First-principles data

Within MACE-MPA-0 (machine-learned potential), MgCr4Se8 (space group R3m, No. 160) (remark: doubtful) is found to have a lowest Γ-point phonon frequency excluding acoustic modes (imaginary reported as negative) of 58.63 cm-1. Within PBE, InSbPAs (space group Pmm2, No. 25) (remark: doubtful) is found to have an average vF of 9.174 10⁵ m/s. Sc2CS (space group R3m) was studied in PBEsol, where its effective mass of electrons equals 1.53 mₑ. fcc platinum (-1.5% biaxial strain parallel to (001), zero out-of-plane strain) was studied in WC, where its DOS near EF (about ±0.2 eV) equals 1.797 states/eV per atom and its average vF equals 4.253 10⁵ m/s.